Computed values

tetragonal Li2InAlSe4 (I-4)
functional: PBEsol
a-axis lattice constant: 5.923 Å
c: 11.16 Å

tetragonal K2HgO2 (I4/mmm), (100) surface plane, 5.8-Å-thick slab
functional: PBE+D3(BJ)
remark: doubtful: it includes the strain energy of another functional's geometry
surface energy σ: 0.7 J/m²

cubic Cs2AgGaF6 (Fm-3m)
functional: PBE
heat of formation: -2.4 eV per atom

tetragonal Ta2RuCo (P4/mmm), (110) surface plane, 8.5-Å-thick slab
functional: r2SCAN
remark: doubtful: it includes the strain energy of another functional's geometry
surface energy σ: 2.8 J/m²

trigonal MgGeN2 (P3m1)
functional: PBEsol
polycrystalline shear modulus in the Voigt-Reuss-Hill approximation: 70.86 GPa
VRH Young's modulus: 181.9 GPa
elastic modulus C11: 253.9 GPa
elastic modulus C12: 100.1 GPa
elastic modulus C13: 69.94 GPa
elastic modulus C33: 275.0 GPa

hexagonal Li2Pt (P6/mmm), (11-20) surface plane, 10.4-Å-thick slab
functional: PET-MAD-S 1.6 (machine-learned potential)
surface energy σ: 0.9 J/m²

monoclinic MnNiCl2I2 (Cm)
functional: rev-vdW-DF2
heat of formation: -0.7 eV per atom

hexagonal WN (P63mc), (10-10) surface plane, 5.0-Å-thick slab
functional: PBE
remark: doubtful: it includes the strain energy of another functional's geometry
surface energy σ: 1.1 J/m²

A-type Ce2O3
functional: HSE06
magnetic moment per atom: 0.4 Bohr magnetons per atom

θ-Al2Cu, platinum at the copper position (Pt(Cu)), 12.5% Pt doping
functional: optB88-vdW
density of states N(E) averaged over approximately EF ± 0.4 eV: 0.363 states/eV per atom

HfPdSi (Pnma), (010) surface, 7.7 Å film
functional: PBEsol
surface energy σ: 2.5 J/m²

trigonal Ti3Co3Ge2Si (P3), neutral titanium vacancy (V(Ti)), supercell size: 27 atoms
functional: PBEsol
density of states N(E) averaged over approximately EF ± 0.4 eV: 0.734 states/eV per atom